{"formula": "bare Mo(110) surface", "case": "reaction EtOH → OEt* + H* (by O-H scission; EtOH = ethanol), surface cell area 1.12 nm²", "xc": "r2SCAN+rVV10", "Bader charge of the reacting O atom at the transition state [e]": -1.16, "Bader charge of the reacting H atom at the transition state [e]": 0.21}
{"formula": "a-SiO2 with a surface OH coverage of 4.1 per nm²", "case": "reaction Mo(CO)6 → Mo(CO)5* + CO at a full inhibitor layer of 1,2,4-triazole (bound by triazole + OH* → C2H2N3* + H2O; 3.4 per nm²), surface cell area 1.45 nm²", "xc": "r2SCAN+rVV10", "remark": "one patch of a glass that a learned potential made; the slab has a lower form", "Bader charge of the reacting O atom at the transition state [e]": -1.67, "Bader charge of the reacting Mo atom at the transition state [e]": 1.38, "Bader charge of the reacting C atom at the transition state [e]": 1.20}
{"formula": "amorphous HfO2 with 6.7 OH per nm²", "case": "reaction HfCl4 → HfCl3* + Cl* at a full inhibitor layer of butanethiol (bound by BuSH + OH* → C4H9S* + H2O; 3.3 per nm²), 1.19 nm² cell", "xc": "r2SCAN+rVV10", "remark": "an unconfirmed saddle; one patch of a glass that a learned potential made", "Bader charge of the reacting O atom at the transition state [e]": -1.34, "Bader charge of the reacting Cl atom at the transition state [e]": -0.75}
{"formula": "disordered RuO2 layer on Ru(0001), with 3.8 OH per nm² (a model of ruthenium's native oxide)", "case": "reaction [C2H3O2]* + Ru(tmm)(CO)3 → [C2H3O2]Ru(tmm)(CO)2* + CO (Ru(tmm)(CO)3 = tricarbonyl(trimethylenemethane)ruthenium) at a full inhibitor layer of acetic acid (bound by AcOH + OH* → C2H3O2* + H2O; 3.8 per nm²), less one molecule per cell,, surface cell area 1.57 nm²", "xc": "r2SCAN+rVV10", "remark": "an unconfirmed saddle; one patch of a glass that a learned potential made; the reference layer relaxed to a lower form", "Bader charge of the reacting O atom at the transition state [e]": -1.21, "Bader charge of the reacting Ru atom at the transition state [e]": 0.90, "Bader charge of the reacting C atom at the transition state [e]": 1.16}